trigonal Nb₂N (space group P-31m), oxygen interstitial defect (Oᵢ), in 1 bar H₂O + 1 bar H₂, provided no compound precipitates by RPBE on rescaled r2SCAN geometries (remark: not checked against measurements) → base-10 logarithm of the solid solubility of oxygen at 100 °C in atoms per matrix atom -7.2, base-10 logarithm of the solid solubility of oxygen at 400 °C in atoms per matrix atom -5.2, base-10 logarithm of the solid solubility of oxygen at 800 °C in atoms per matrix atom -4.1